{"compound": "GaInSc2Cd2O8", "space_group": "No. 12", "system": "-3% (010) biaxial strain, out-of-plane dimension fixed", "method": "rev-vdW-DF2", "remark": "doubtful", "directionally averaged hole effective mass (harmonic mean) [m₀]": 1.458}
{"compound": "SnNb2Pb3O9", "space_group": "No. 6", "method": "PBEsol", "remark": "doubtful", "directionally averaged hole effective mass (harmonic mean) [m₀]": 1.823}
{"compound": "TaYO4", "space_group": "No. 115", "system": "1.5 GPa", "method": "PBEsol", "directionally averaged hole effective mass (harmonic mean) [m₀]": 1.367}
{"compound": "ZrPtGe", "space_group": "F-43m", "method": "PW91", "directionally averaged hole effective mass (harmonic mean) [m₀]": 0.373, "isotropic shear modulus μ (Hill approximation) [GPa]": 58.56, "VRH Young's modulus [GPa]": 154.7, "single-crystal elastic constant C11 [GPa]": 201.4, "single-crystal elastic constant C12 [GPa]": 115.5}
{"compound": "51R-SiC", "system": "(0001) biaxial strain, ε = +3%", "method": "PBE", "directionally averaged hole effective mass (harmonic mean) [m₀]": 0.512, "E_strained − E_unstrained [meV per atom]": 31.68, "average in-plane stress (tensile positive) [GPa]": 15.25, "measured": "unstrained SiC (phase not stated): hole mass = 1 m_e"}
{"compound": "Mo2V2O11", "space_group": "No. 166", "method": "r²SCAN+D3(BJ)-ATM", "remark": "doubtful", "directionally averaged hole effective mass (harmonic mean) [m₀]": 2.075}
{"compound": "HfSi2N4", "space_group": "R3m", "system": "-2% biaxial strain in the (11-20) plane", "method": "PBE", "directionally averaged hole effective mass (harmonic mean) [m₀]": 1.053}
{"compound": "PbFCl-type SrFCl", "method": "PBEsol", "directionally averaged hole effective mass (harmonic mean) [m₀]": 1.438}
{"compound": "ordered Ta0.75Nb0.25N", "space_group": "No. 5", "system": "+2.25% shear, axes [010] and [100]", "method": "rev-vdW-DF2", "directionally averaged hole effective mass (harmonic mean) [m₀]": 0.178}
{"compound": "ordered Ge1.5Si1.5N4", "space_group": "No. 6", "system": "+1.5% (100) biaxial strain, out-of-plane dimension fixed", "method": "PBEsol", "directionally averaged hole effective mass (harmonic mean) [m₀]": 1.172, "E_strained − E_unstrained [meV per atom]": 7.711, "average in-plane stress (tensile positive) [GPa]": 7.122}
{"compound": "Zr2SnBaO6", "space_group": "No. 25", "method": "PBE", "remark": "doubtful", "directionally averaged hole effective mass (harmonic mean) [m₀]": 2.807}
{"compound": "Zn2MgCdSe4", "space_group": "No. 111", "method": "PBEsol", "directionally averaged hole effective mass (harmonic mean) [m₀]": 0.260}